Crystal, Symmetry, Theory, Electron mass (at 10° from a) [m_e], Electron mass (at 10° from the normal to the ab plane) [m_e], Electron mass (along b) [m_e]
Pm(CN2)Cl, P21/m, r2SCAN meta-GGA, 0.78, 2.2, 2.9